Q: What does DFT (PBEsol) give for Cs2PbSnCl6 in P4/mmm?
A: The hole effective mass (harmonic mean over directions) is 0.149 m_e.

Task: estimate the DFT-LDA result for Si in Ia-3, cubic (biaxial ε_∥ = +3%, (001) plane).
Answer: lowest optical phonon frequency at Γ (imaginary shown as negative) 162.1 cm⁻¹

Q: What does r2SCAN meta-GGA give for Co1 Hf4 Ir3 Sb4 in P-43m, cubic (-3% strain applied along the [111] axis)?
A: The mean atomic volume is 19.9 Å³/atom.

Q: What does SevenNet-l3i5 (machine-learned potential) give for Ge1 Pb1 in F-43m, cubic?
A: The longitudinal sound velocity v_l (polycrystalline) is 2.318 km s⁻¹, the speed of sound (shear waves, polycrystal) is 0.697 km s⁻¹ and the Θ_D (elastic) is 73.30 K.